HSE06+D3(BJ) gives Te$_5$S [P1, no. 1] (remark: doubtful: the cell and its end members may not have kept one structure) an energy of mixing from S and Te in the P3221 structure of 37.66 meV/atom. HSE06+D3(BJ) predicts that TeS [C2, no. 5] (remark: doubtful: the cell and its end members may not have kept one structure) has an energy of mixing from S and Te in the P3221 structure of 54.31 meV/atom.